Calculated properties

With r2SCAN with HSE06 band edges, we obtain for a molybdenum-for-antimony substitution in SbO2F (Cc, no. 9) (remark: further charges may be stable) a transition level ε(0/1+) measured down from the CBM of 0.58 eV.